Ga3RuMg3Ge2 (space group P-62m); MACE-MPA-0 (machine-learned potential); formation energy: -0.22 eV/atom
CuRhAg2 (space group P4mm); optB88-vdW; formation energy: 0.13 eV/atom